[r2SCAN ΔSCF on r2SCAN+rVV10 geometries] chlorinated rutile TiO2(110), with 2.6 terminal Cl and 2.6 bridging Cl per nm², surface O atom (bonded to H and 2 Ti; donating an H bond to Br; 1.2 Å below the adsorbate-free surface's top heavy atom) beside reacted HBr (split into Br (on Ti) and H (on O)), surface coverage 0.87 nm⁻² (remark: its lab check passed, but had no case like this; other products may be lower): EB(O 1s) (adsorbate-free surface E_vac = 0, calibrated to one experimental line) = 537.71 eV, oxygen 1s core-electron binding energy shift (ΔCEBE) from the same level in the substrate = 1.13 eV, O 1s CLS in the initial-state approximation, relative to the substrate peak = 0.24 eV, relaxation contribution to the O 1s chemical shift with respect to the substrate peak = 0.89 eV
[HSE06 on r2SCAN+rVV10 geometries] rock salt GaN with Mg on 25% of the cation sites and Mo on 8.33% of the cation sites, stress-free, one quasi-random Ga32Mg12Mo4N48 cell (remark: not checked against measurements): valence-band maximum relative to that of the wurtzite phase, aligned at the anions = -0.60 eV, CBM offset from the wurtzite phase with alignment at the anions = 0.29 eV
[ωB97X-D3(BJ)] intermediate of the gas-phase reaction CoCp(CO) + Si(OH)3(Si(OH)3) → Co(Si(OH)3)2Cp(CO), triplet, with both the old and the new bonds; second reactant: a molecular model of an oxygen vacancy, which is an Si-Si bond; surface modeled: silica: internuclear distance R(Si-Si) of the bond that undergoes scission = 2.53 angstrom, Mayer bond order of the silicon–silicon bond that breaks during the reaction = 0.50, Co···Si separation for the shorter bond made in the reaction = 2.36 angstrom, MBO of the shorter Co–Si bond formed by the reaction = 0.59, r(Co–Si) for the longer of the bonds formed in the reaction = 2.37 angstrom, Mayer bond order of the longer Co-Si bond formed in the reaction = 0.46
[HSE06] zinc blende GaAs in F-43m, no. 216, vacancy–Te complex (Va(Ga)–Te(As)), charge 0, spin 1, about C3v symmetry, nucleus: Te with 3 Ga at 2.64 Å, part of the defect, 3.68 Å from the atom with the most spin (remark: the ground state is unsure; probably depends on the cell's size; rough, as it's sensitive to the k-mesh; the isotropic part lacks core polarization; in a test radical the isotropic part was over 25% off the all-electron value): ¹²⁵Te isotropic hyperfine coupling constant A_iso = 42.3 MHz, anisotropic ¹²⁵Te hyperfine constant b (A∥ = a + 2b) = 2.99 MHz
[r2SCAN] a-In–Ga–Zn–O with cation ratio In:Ga:Zn = 1:1:4, Zn atom (bonded to 4 O; 3.80 Å from the defect) at an O vacancy (charge +2; the missing O was bonded to 1 In, 1 Ga and 2 Zn; nearest metals Zn at 2.6 Å, In at 2.6 Å, Ga at 2.7 Å, Zn at 2.8 Å and Ga at 3.2 Å) (remark: not checked against measurements; a learned potential made the glass; without the cell's charged background, about 0.2 eV higher per unit of positive charge; with the core hole its sign may differ): Zn 1s binding energy shift in the initial-state approximation, relative to the Zn mean in the pristine film = -0.07 eV, Zn 1s binding energy shift without final-state effects, relative to the same atom in the absence of the defect = -0.10 eV
[HSE06] HfZrO4 in Pc, no. 7, C–Al complex (C(O)–Al(Zr)), polar orthorhombic phase, Hf and Zr in alternate (001) planes, charge 0, spin 1/2, on the O site with 1 Hf and 2 Zr at a mean 2.11 Å, about C1 symmetry, nucleus: O with 1 Zr at 2.03 Å and 2 Hf at 2.04 to 2.12 Å, 3.07 Å from the atom with the most spin: ¹⁷O principal hyperfine coupling constant (smallest in magnitude) = -8.16 MHz, ¹⁷O principal hyperfine coupling constant (middle by magnitude) = -8.19 MHz, oxygen-17 hyperfine interaction tensor eigenvalue farthest from zero = -13.7 MHz, core-polarisation term of the isotropic ¹⁷O HFCC = 1.16 MHz
[rev-vdW-DF2] SiH4 adsorbed on Si-terminated NiSi2(111) precovered with 13.0 Ni per nm², A = 1.15 nm² (remark: this method missed its lab check on clean surfaces; it binds differently on the clean surface): shift in adsorption energy vs. the clean surface (positive if weaker) = -1.33 eV
[ωB97M-V/SMD//B3LYP-D4] second transition state in the aqueous acid hydrolysis of the Ge-O bond of Ge(OH)3-OGe(OH)3 (a cluster model of GeO2) by H3O⁺, no further explicit waters, etchant at 1 mol/L, associative path; at this point: Ge-O breaks: Wiberg index of the scissile Ge–O bond to the leaving group = 0.14, IAO partial charge of the central Ge = 1.81 e, IAO atomic charge on the departing O atom = -0.82 e
[LAK on r2SCAN geometries] a-In–Ga–Zn–O with cation ratio In:Ga:Zn = 4:1:1, O atom (bonded to 2 In and 1 Ga; 3.74 Å from the defect) at an O vacancy (charge 0; the missing O was bonded to 2 In, 1 Ga and 1 Zn; nearest metals Zn at 1.7 Å, Ga at 2.0 Å, In at 2.4 Å, In at 2.6 Å and Ga at 3.2 Å) (remark: such values missed their lab check; a learned potential made the glass): ¹⁷O C_Q = 3.31 MHz
[r2SCAN + one-dimensional multiphonon theory with HSE06 coupling] wurtzite GaN, Li–Al complex (Li(Ga)–Al(Ga)), total spin moment of 1 μB in the -1 charge state and 0 μB in the -2 charge state (remark: such values missed their lab check badly, and real capture can be far faster): direct multiphonon electron capture cross-section at 300 K, charge state -1 = 2e-22 cm²
[HSE06] cubic CaF2 in Fm-3m, no. 225, vacancy–La complex (Va(F)–La(Ca)), charge-state-specific ground-state geometry (remark: the supercell may bias an open shell's anisotropy; not checked against measurements): lowest (most negative or least positive) strain derivative of the formation energy among defect orientations, (001) biaxial tension, charge state -1, Fermi level at the valence band maximum = -152 meV/%, maximum dE_f/dε over defect orientations for biaxial tensile strain in the (001) plane, q = -1, EF at the VBM = -143 meV/%, dE_f/dε for uniaxial stress ∥ [110] (ε > 0 in tension, q = -1, EF = E_VBM, min. over orientations) = -39 meV/%, upper limit over orientations of the formation energy vs. tensile strain slope, uniaxial stress along [110], charge -1, Fermi energy at the valence band edge = -35 meV/%
[LAK] O interstitial in a stack of amorphous Al2O3 between two TiN(001) electrodes, at a depth of 2.1 Å into the electrode from interface 1, 8.6×10¹³ cm⁻² (remark: one site in one model; the defect moves or rebonds away from this site; includes a wider rearrangement of the stack; not checked against measurements): E_f(EF,electrode) relative to molecular O2 = -0.42 eV
[r2SCAN+rVV10] α-cristobalite SiO2(101) with a single-silanol surface concentration of 4.9 × 10¹⁴ cm⁻², reaction Sn-O-H* + Ti(OMe)4 → Sn-O-Ti(OMe)3* + MeOH (next cycle's ligand exchange; following O-H* + SnCl4 → O-SnCl3* + HCl and then O-SnCl3* + H2O → O-SnCl2(OH)* + HCl and then O-SnCl2(OH)* + H2O → O-SnCl(OH)2* + HCl and then O-SnCl(OH)2* + H2O → O-Sn(OH)3* + HCl; the grafted Sn is bonded to one O and one OH of the surface), simulation cell of area 1.63 nm² (remark: other bonds change too; the starting surface has a lower form): μz(TS) − μz(initial surface) per cell with z pointing out of the surface = 0.42 e Å, E_HOMO (slab, vs. vacuum, after reaction, any gas product removed) = -7.02 eV, E_LUMO − E_vac of the slab after reaction, with any gaseous byproduct removed = -3.09 eV, Δμz per cell (z outward, surface after the step minus surface before, any gaseous product removed) = 0.24 e Å
[HSE06] B4 ZnO, vacancy–Ag complex (Va(Zn)–Ag(Zn)), charge 0, spin 1/2, about Cs symmetry, nucleus: O with 4 Zn at 1.97 to 1.98 Å, 2.98 Å from the atom with the most spin, mean of 2 alike: site-projected net spin of p character (PAW sphere) = 0.027 electrons
[LDA on r2SCAN+rVV10 geometries] wurtzite Al0.67Sc0.33N(0001) film sandwiched between two Mo(110) electrodes under short-circuit boundary conditions, 8 cation planes thick, ordered alloy with zigzag chains of the rarer cation, bcc Mo strained to fit the film, abrupt single-domain model, with Ta in place of the metal of the electrode's first plane at its top interface, polarized away from the top interface (remark: the same calculation in HSE06 missed its lab check): electron barrier Φe at the interface with negative bound polarization charge = 0.53 eV, electron barrier height for polarization directed toward the interface = 1.16 eV, hole Schottky barrier height with polarization pointing away from the interface = 2.31 eV, hole barrier height for polarization directed toward the interface = 1.68 eV
[DD-PBE0 on HSE06 geometries] hexagonal La2O3 in P-3m1, Si on La's site next to interstitial O, charge 0, spin 1/2, about C1 symmetry, nucleus: Si with 4 O at 1.65 to 1.66 Å, part of the defect, 3.07 Å from the atom with the most spin (remark: this charge is never the stable one): net spin within the atom's Voronoi cell = -0.001 electrons